Calculated properties

Sr₆Hf₄Ti₅O₂₄ (space group Cm, monoclinic) was studied in r2SCAN meta-GGA, where its net magnetic moment μ equals 0.00 μB per atom.
CaMg₃S₄ (space group R3̄m, rhombohedral) was studied in r2SCAN meta-GGA, where its ionisation energy of a hydrogen-like donor equals 57.8 meV, its orbit radius of a donor electron in the hydrogenic model equals 8.7 Å and its static dielectric constant for point-charge screening equals 14.1.
Within r2SCAN meta-GGA, the (001) surface of Y₃Cu₄Si₄ (space group Pmmn, orthorhombic) is found to have an E_vac − EF of 2.87 eV.
The (0001) surface of Hf₃HgB₅H (space group P3̄m1, trigonal) was studied in r2SCAN meta-GGA, where its E_vac − EF equals 3.90 eV.
Sc₂Pd₃Ga (space group P3̄m1, trigonal) was studied in r2SCAN meta-GGA, where its ρ_calc equals 7.99 g cm⁻³, its decomposition energy (negative if stable) equals 24 meV per atom, its cohesive energy Ec equals 4.74 eV/atom and its density of states at the Fermi level equals 0.54 per eV per atom.
lithium strontium orthosilicate (space group Ama2, orthorhombic) was studied in r²SCAN+U, at the ground state's structure, where its estimated energy separation from the Ce³⁺ 5d state to the conduction band minimum equals 1.38 eV.
Within r²SCAN+rVV10, Ta₈InTe (space group I4mm, tetragonal) is found to have a V/N of 19.8 Å^3/atom.
SiPSe (space group C2) (start: r²SCAN) was studied in GW (G0W0 from r²SCAN), where its calculated energy band gap equals 3.05 eV.